First-principles data

CaLaMnNbO6 [Pc] by r²SCAN+U shifted to the HSE06 gap → refractive index at long wavelengths 2.13, electronic permittivity 4.54, refractive index at 589 nm 2.20, birefringence at long wavelengths 0.025, birefringence at 589 nm 0.029, Abbe number 21
Ba2La2NiTe2O12 [R-3] by r²SCAN+U shifted to the HSE06 gap → refractive index at long wavelengths 1.99, electronic permittivity 3.97, refractive index at 589 nm 2.03, birefringence at long wavelengths 0.044, birefringence at 589 nm 0.048, Abbe number 39
CsPb2GaF8 [P-1] by r²SCAN shifted to the HSE06 gap + SOC → refractive index at long wavelengths 1.67, electronic permittivity 2.80, refractive index at 589 nm 1.70, birefringence at long wavelengths 0.038, birefringence at 589 nm 0.041, Abbe number 39
C8H8OS [P21/c] by r²SCAN+rVV10 shifted to the HSE06 gap → refractive index at long wavelengths 2.01, electronic permittivity 4.05, refractive index at 589 nm 2.23, birefringence at long wavelengths 0.511, birefringence at 589 nm 0.714, Abbe number 3.6
Sc2(TeO3)3 [Pnma] by r²SCAN shifted to the HSE06 gap → refractive index at long wavelengths 2.12, electronic permittivity 4.48, refractive index at 589 nm 2.18, birefringence at long wavelengths 0.100, birefringence at 589 nm 0.110, Abbe number 25
Rb3CuPd2F9 [C2/m] by r²SCAN shifted to the HSE06 gap → refractive index at long wavelengths 1.83, electronic permittivity 3.35, refractive index at 589 nm 1.94, birefringence at long wavelengths 0.073, birefringence at 589 nm 0.082, Abbe number 8.6
Cs2Li2SnCl6 [C2/m] by r²SCAN+rVV10 shifted to the HSE06 gap → refractive index at long wavelengths 1.74, electronic permittivity 3.04, refractive index at 589 nm 1.79, birefringence at long wavelengths 0.035, birefringence at 589 nm 0.038, Abbe number 24
LuTeCl [Pmmn] by r²SCAN+rVV10 shifted to the HSE06 gap → refractive index at long wavelengths 2.39, electronic permittivity 5.71, refractive index at 589 nm 2.60, birefringence at long wavelengths 0.387, birefringence at 589 nm 0.567, onset of direct absorption at 1 per μm 2.88 eV